DFT results

1. Nb$_{2}$W$_{2}$Mo$_{3}$(100) slab (No. 12), 14.9 Å slab: GGA-PBEsol work function φ 4.0 eV
2. La$_{2}$Rh$_{4}$GaSn$_{3}$ (No. 21), lead-for-tin substitution (Pb$_{Sn}$) (4-fold site), 1 of 9 replaced: HSE DOS near E$_{F}$ (about ±0.4 eV) 0.534 states/eV per atom
3. wurtzite-stannite MgCu$_{2}$SiSe$_{4}$, bismuth-for-silicon substitution (Bi$_{Si}$), 1 of 4 replaced: GGA-PBEsol (remark: doubtful) net μ$_{spin}$ per cell 0.200 μ_B, maximum local spin moment 0.021 μ_B
4. CaMo$_{2}$Ge$_{2}$C (No. 123), nitrogen-for-carbon substitution (N$_{C}$), 1 of 4 replaced: GGA-PBEsol ΔE$_{sub}$ -1.3 eV
5. Fe$_{5}$Ag$_{3}$PtNi (No. 25): GGA-PBEsol DOS near E$_{F}$ (about ±0.4 eV) 0.827 states/eV per atom, spin polarisation in the vicinity of the Fermi level -58.72 %, maximum local spin moment 2.850 μ_B
6. MgPt$_{6}$Pd (No. 225), neutral palladium monovacancy (V$_{Pd}$), supercell size: 32 atoms, reference: pure elements: HSE (remark: doubtful: it includes the strain energy of another functional's geometry) E$_{form}$ 1.6 eV
7. Y$_{2}$PtIn(110) slab (No. 123), 5.0 Å slab: HISS work function φ 3.2 eV
8. Nb$_{4}$Ir$_{5}$ (No. 139): HSE calculated energy band gap 0.0 eV
9. V$_{3}$Ir(110) slab (No. 225), 10.5 Å slab: HSE (remark: doubtful: it includes the strain energy of another functional's geometry) surface energy γ 3.2 J/m^2
10. cubic ZnO$_{2}$, arsenic-for-zinc substitution (As$_{Zn}$), 1 of 16 replaced: PBEsol+D3(BJ) (remark: doubtful: it includes the strain energy of another functional's geometry) ΔE$_{sub}$ 3.5 eV
11. YBr3 (R-3), sheet, 1 layer: r2SCAN+D3(BJ) conduction-band effective mass 1.30 mₑ
12. La$_{3}$Cu$_{2}$Zn$_{7}$(100) slab (No. 12), 13.2 Å slab: r²SCAN work function φ 3.1 eV
13. Y$_{3}$Ge$_{2}$(100) slab (No. 127), 3.8 Å slab: HSE DOS near E$_{F}$ (about ±0.2 eV) 1.095 states/eV per atom
14. Ti$_{2}$As, (001)-cut slab, approx. thickness 14 Å, V instead of the outermost Ti: GGA-PBEsol calculated energy band gap 0.0 eV
15. InGa3Sb4 (R3m), neutral In vacancy (site 2 of 2), 48-atom cell, from the pure elements: DFT-LDA (remark: doubtful: it includes the strain energy of another functional's geometry) E$_{form}$ 1.8 eV
16. LaIrPdAs$_{2}$ (No. 129), tin-for-arsenic substitution (Sn$_{As}$) (5-fold site), 1 of 16 replaced: r²SCAN (remark: doubtful: the differences between the cells may be largely numerical noise or rounding) DOS near E$_{F}$ (about ±0.4 eV) 0.426 states/eV per atom
17. CaPdCuGa(11$\bar{2}$0) slab (No. 160), 17.1 Å slab: HSE work function φ 3.8 eV
18. Au$_{2}$GaSn$_{2}$(110) slab (No. 36), 8.1 Å slab: MS-B86bl DOS near E$_{F}$ (about ±0.2 eV) 0.385 states/eV per atom
19. MnRhCoGa (F-43m), (110) surface, 4.1 Å film: PBEsol+DMFT calculated energy band gap 0.0 eV
20. BaZrPd$_{2}$Sb$_{2}$ (No. 164): PET-OMAD-S (machine-learned potential) formation energy from the elements -0.9 eV atom⁻¹
21. Hg5SeTe4 (Cm), Ag substituting for Hg (site 5 of 5), 1 in 15: PET-OMat-S+D3(BJ) (machine-learned potential) ΔE$_{sub}$ 0.4 eV
22. CaAg$_{2}$TeSe$_{4}$(110) slab (No. 74), 8.5 Å slab: r²SCAN average nearest-neighbor distance 2.690 Å, height difference between the highest and lowest nuclei in the film 6.229 Å, minimum atomic pair distance r$_{min}$ 2.556 Å
23. Sr2OTe (P4/nmm), Bi substituting for Te, 1 in 8: r²SCAN net μ$_{spin}$ per cell 1 μ_B
24. ZrTi$_{2}$SnSe$_{8}$ (No. 10), free-standing 2D crystal, 2 layers thick: r2SCAN+D3(BJ) average nearest-neighbor distance 2.580 Å, separation of the outermost nuclei along the surface normal 9.283 Å, mean interlayer distance 6.137 Å